formula	system	functional	Ba–O nearest-neighbour bond length for charge -2 [Å]	distance of the Ba atom from the lattice site, charge -2 [Å]
rutile GeO2	Ba replacing Ge	HSE06 hybrid DFT	2.22	0.50